Compound; Space group; Method; Formation energy per atom [eV/atom]; lab value
orthorhombic SrLaAuSe3; No. 62; r2SCAN+rVV10; -1.75; -
tetragonal MgMnCo; No. 99; r2SCAN; -0.01; -
orthorhombic Pd3PtGa; No. 62; r2SCAN; -0.38; -
tetragonal Ba2Ag5Zn3; No. 115; r2SCAN; -0.19; -
hexagonal Ca6NiSb2; No. 189; r2SCAN+rVV10; -0.66; -
tetragonal TiPt7Ge2; No. 139; r2SCAN; -0.64; -
orthorhombic NaCd2ScF8; No. 65; r2SCAN; -3.14; -
Fe5RhAl6; Cmmm; r2SCAN; -0.36; -
orthorhombic C4H4AgF4N2NbO; No. 64; r2SCAN+rVV10; -1.13; -
orthorhombic Li2CdSnSe4; No. 33; r2SCAN+rVV10; -0.91; -
orthorhombic Ni5CuGa2; No. 55; r2SCAN; -0.26; -
orthorhombic zirconium disilicide; No. 70; r2SCAN; -0.53; ZrSi2 (Cmcm): formation enthalpy -162 kJ/mol
rhombohedral PuAm6O12; No. 148; r2SCAN+U; -3.35; -
monoclinic V4Rh; No. 12; r2SCAN; -0.25; -
triclinic MnTa3(PO4)6; No. 1; r2SCAN+U; -2.72; -
tetragonal BiHfSnO6; No. 102; r2SCAN; -2.16; -
Rb2PaPuSe4; P2/m; r2SCAN+rVV10; -1.70; -
Sr2SnTeSe5; Cmc21; r2SCAN+rVV10; -1.12; -
monoclinic Ca3Zn3Ga; No. 12; r2SCAN; -0.34; -
orthorhombic TiCu6Al6; No. 71; r2SCAN; -0.31; -
orthorhombic VRhP; No. 62; r2SCAN; -0.91; -
NiPd2Te4; C2/m; r2SCAN; -0.28; -
YPd3Au3; R-3; r2SCAN; -0.51; -
cubic MgZr6Zn23; No. 225; r2SCAN; -0.29; -